First-principles data

According to DFT (r2SCAN), triclinic NaAlSi₂O₆ (P1, #1) (no spin) has a density of 2.33 g cm⁻³ and an E_coh of 6.04 eV/atom. When NaAlSi2O6 (jadeite, C2/c) is measured, the density is 3.33 g/cm³ (298 K). At the DFT (r2SCAN) level, chalcopyrite CuInTe₂ shows an enthalpy of formation of -0.37 eV/atom. Experimentally, CuInTe2 (I-42d) has a formation enthalpy of -107.1 kJ/mol.